Simulation summary

centrosymmetric orthorhombic HfO2 (space group Pbcn) with 3.12% of the cations replaced by Sn and 1.56% of the O sites left vacant without charge compensation (0 GPa, Hf31SnO63 quasirandom supercell, single configuration) was studied in DFT-LDA (remark: not checked against measurements), where its energy relative to the polar Pca21 phase equals 121.4 meV per formula unit.

Within r2SCAN meta-GGA, vacancy-compensated monoclinic P21/c ZrO2 (6.25 cation% Sr, 3.12% of O sites vacant) with the dopants in successively filled adjacent cation layers perpendicular to [010] of the polar phase (variable-cell relaxation to zero stress, Zr30Sr2O62 supercell) (remark: not checked against measurements) is found to have an energy relative to the polar Pca21 phase of -21.8 meV per formula unit.

tetragonal HfO2 (P42/nmc) with Si on 6.25% of cation sites in a layer-by-layer filling of adjacent cation planes normal to the polar phase's c axis (variable-cell relaxation to zero stress, Hf30Si2O64 supercell) was studied in r2SCAN meta-GGA (remark: the same calculation in r2SCAN+rVV10 missed its lab check; the tetragonal cell is distorted, and is tetragonal only on average), where its energy relative to the polar Pca21 phase equals -12.0 meV per formula unit.

gallium and fluorine co-doped monoclinic ZrO2 (P21/c) with cation-site and anion-site dopant fractions of 12.5% and 6.25% respectively (0 GPa, Zr28Ga4O60F4 quasirandom supercell, single configuration) was studied in DFT (PBEsol) (remark: not checked against measurements), where its energy relative to the polar Pca21 phase equals -41.7 meV per formula unit.